Simulation summary

r2SCAN+rVV10 predicts that cubic La4GeSe3 [Pm-3m, #221] has an intermediate-to-maximum principal plasma frequency ratio of 1, a total solar absorptance of a smooth, flat surface of 60 %, a T_vis (daylight, 10 nm thick film) of 56 %, a −ε′/ε″ (633 nm) of 0.00, a spectral reflectance at 633 nm of 27 % and a variation of reflectance R with polarisation at 633 nm of 0 points. r2SCAN predicts that cubic Ba2BiAlO6 [Fm-3m, #225] has a heat of formation of -2.45 eV/atom. r2SCAN+rVV10 gives HgPtTe [F-43m] a V/N of 23.0 A^3/atom. r2SCAN+rVV10 predicts that monoclinic PbS3(10-1) surface [P2_1/m, #11] has a surface energy per unit area of 0.30 J m-2. HSE06 gives c-Zr3N4 [I-43d] a calculated minimum direct energy gap of 1.56 eV and a calculated band gap including spin-orbit coupling of 1.53 eV. In experiments on it, the band gap is 1.6 eV (cubic (c-Zr3N4)). Boltzmann equation in r2SCAN predicts that cubic Sc3Al5O12 [Ia-3d, #230] (temperature: 300) has a mean κ_lat at T = 300 K obtained by solving the phonon Boltzmann equation with r2SCAN force constants of 5.22 W/(m·K), a lowest directional κL at 300 K (r2SCAN) of 5.20 W/(m·K), a lattice thermal conductivity anisotropy ratio κ_max/κ_min at 300 K (BTE, r2SCAN) of 1.00, an average phonon linewidth-to-frequency ratio at 300 K from the Boltzmann transport equation with r2SCAN of 2.60 % and a fractional contribution of intermode tunnelling to κph at T = 300 K from the phonon Boltzmann equation in r2SCAN of 31.79 %. r2SCAN+rVV10 predicts that cubic Lu3Au3Sb4 [I-43d, #220] has a shear modulus G of 45 GPa and an E of 116 GPa. r2SCAN gives orthorhombic Ni2(SeO3)ClF [P2_12_12_1, #19] a max. atomic moment of 1.63 μ_B, a μ_0M_s of 0.00 T and an energy of the lowest non-ferromagnetic order relative to the ferromagnetic state of -19 meV per magnetic atom. Boltzmann equation in r2SCAN+U predicts that AgCuO2 [P2/m] has a coherence fraction κC/κL at 300 K (r2SCAN+U, BTE) of 3.38 % and an average phonon linewidth-to-frequency ratio at 300 K from the Boltzmann transport equation with r2SCAN+U of 3.46 %. r2SCAN, of the electrons alone, at long wavelengths predicts that monoclinic CaBeSiO4 [Cc, #9] has a birefringence of 0.013 and a refractive index n of 1.684. G0W0 from r2SCAN, with spin-orbit coupling where it matters, averaged at 300 K, over all directions predicts that Na6LiSc14As7S14 [R-3] (start: r²SCAN, carriers: electrons) has a G0W0 avg. electron mass m* of 0.51 m_0. r2SCAN+U gives hexagonal Zn2Mo3O8(10-12) surface [P6_3mc, #186] (remark: may be polar) a surface energy per unit area of 1.41 J m-2.